DFT results

crystal; symmetry; system; functional; remark; result
tetragonal NaN3; I4/mcm, #140; -; PBEsol; -; theoretical electronic band gap 3.6 eV
monoclinic Sn3PbS2Se2; C2/m, #12; -; MACE-MPA-0 (machine-learned potential); -; "polycrystalline shear wave velocity 1.825 km/s; Debye temperature Θ_D from the average sound velocity 202.7 K"
orthorhombic TaGe; Cmcm, #63; -; MACE-MPA-0 (machine-learned potential); doubtful: it relaxed to a cell whose proportions differ from the given one's by over 8%; E_f -0.1 eV atom⁻¹
tetragonal MgTiRu2; P4/mmm, #123; -; PBEsol; -; cell volume per atom 14 Å³ per atom
Cs2SrCd2S4; C2/m; -; WC; -; cell volume per atom 29 Å³ per atom
tetragonal Sr3MgAg2; P4/mmm, #123; -; r2SCAN; -; E_f -0.2 eV atom⁻¹
monoclinic W2STe3; Cm, #8; -; optB88-vdW; -; theoretical electronic band gap 0.2 eV
monoclinic Mg2ZrIn; C2/m, #12; -; r2SCAN; -; "electronic density of states near the Fermi level (within about 0.4 eV) 0.441 states/eV per atom; maximum phonon frequency at Γ (simulation cell) 289.1 cm-1"
orthorhombic NbZr3C2N2; Cmmm, #65; -; PET-OMAD-S (machine-learned potential); -; cell volume per atom 12 Å³ per atom
monoclinic MgZn3S2Te2; Pm, #6; -; r2SCAN; -; hole conductivity effective mass (directional harmonic mean) 0.378 m0
L11 PdAg; R-3m; -; LDA; -; "electronic density of states near the Fermi level (within about 0.2 eV) 0.490 states/eV per atom; mean carrier speed at the Fermi energy 6.430 10⁵ m/s; Drude plasma energy ħω_p averaged over directions 6.288 eV; Drude ħω_p (ab-plane component) 6.548 eV; Drude ħω_p (c-axis component) 5.732 eV; ⟨ρλ⟩ (orientational average) 9.075 10⁻¹⁶ Ω m²"
monoclinic In2Te2BrI; Cm, #8; -; rVV10; -; "hole conductivity effective mass (directional harmonic mean) 0.465 m0; arithmetic mean of the Voigt and Reuss shear moduli 7.23 GPa; E_VRH 18.75 GPa; VRH Poisson's ratio 0.297"
In4NAs3; Pmm2; -; optB88-vdW; -; cell volume per atom 26 Å³ per atom
SnSiAs2; I-42d; -; PET-OMAD-S (machine-learned potential); -; lowest optical-branch frequency at the BZ center (negative for an imaginary mode) 34.21 cm-1
trigonal TaZrC; P31m, #157; -; optB86b-vdW; -; cell volume per atom 15 Å³ per atom
monoclinic Rb4AuICl2; P2/m, #10; -; DD-RSH-CAM; -; theoretical electronic band gap 4.9 eV
tetragonal Ba2Sr3LaCa6; I4mm, #107; -; PBEsol; -; cell volume per atom 45 Å³ per atom
Cs2I5Cl; R-3m; -; HSE06; -; cell volume per atom 49 Å³ per atom
hexagonal PdNiAs; P-62m, #189; -; r2SCAN; -; cell volume per atom 14 Å³ per atom
hexagonal YHfAl6; P-6m2, #187; -; HSE06; -; theoretical electronic band gap 0.0 eV
tetragonal In2TeN; P4/mmm, #123; -; MS-B86bl; -; electronic density of states near the Fermi level (within about 0.4 eV) 0.287 states/eV per atom
monoclinic Mg3ZnSeTe3; Pm, #6; -; HSE03; -; "theoretical minimum direct energy gap 2.180 eV; hole conductivity effective mass (directional harmonic mean) 0.388 m0"
trigonal Sc5FeSe6; P-31m, #162; same cell size and shape as Sc5FeTe6; rev-vdW-DF2; -; magnetic moment per atom 0.2 μB per atom
triclinic ZrTiV2O8; P1, #1; -; LDA; -; magnetic moment per atom 0.2 μB per atom